compound & symmetry & case & functional & remark & result \\
\hline
ordered Sc$_{0.5}$Al$_{0.5}$N(11$\bar{2}$0) surface & P3m1 & 8.3 Å film & optB88-vdW & - & electron affinity 2.0 eV \\
Pd2Au2Cu & C2/m & - & TPSS & doubtful: the average over energy may be far from the value at the Fermi level itself, and can even change the other way & density of states within about 0.4 eV of the Fermi level 0.512 states/eV per atom \\